According to HSE06, Al4PN3 [Pm-3m] has a formation enthalpy of -0.52 eV/atom.